Within DFT-r2SCAN, Cu<sub>3</sub>SeBr<sub>2</sub> in Imm2, No. 44 is found to have a λ<sub>ep</sub>⟨(ħω)²⟩ in r²SCAN, including any correction for spin–orbit coupling of 38 meV² and a logarithmic average phonon frequency ω<sub>log</sub> of 8.1 meV.
Within DFT-r2SCAN, YPd<sub>5</sub>As in P4/mmm, No. 123 is found to have a λ<sub>ep</sub>⟨(ħω)²⟩ in r²SCAN, including any correction for spin–orbit coupling of 56 meV² and a logarithmic moment ω<sub>log</sub> of the Eliashberg spectral function at the r2SCAN level, after any spin-orbit correction of 13.1 meV.
Within Eliashberg theory (on r2SCAN's linear response, with PBEsol's spin-orbit correction), Hf<sub>2</sub>CSb in P6<sub>3</sub>/mmc, No. 194 is found to have a λ<sub>ep</sub>⟨(ħω)²⟩ in r²SCAN, including any correction for spin–orbit coupling of 364 meV² and a logarithmic average phonon frequency ω<sub>log</sub> of 15.0 meV.
ScCu<sub>2</sub>P<sub>2</sub> in P-3m1, No. 164 was studied in DFT-r2SCAN, where its λ<sub>ep</sub>⟨(ħω)²⟩ in r²SCAN, including any correction for spin–orbit coupling equals 223 meV² and its logarithmic average phonon frequency ω<sub>log</sub> equals 21.0 meV.
CuTl<sub>2</sub>P in R3m, No. 160 was studied in Eliashberg theory (on r2SCAN's linear response, with PBEsol's spin-orbit correction), where its λ<sub>ep</sub>⟨(ħω)²⟩ in r²SCAN, including any correction for spin–orbit coupling equals 118 meV² and its logarithmic moment ω<sub>log</sub> of the Eliashberg spectral function at the r2SCAN level, after any spin-orbit correction equals 6.8 meV.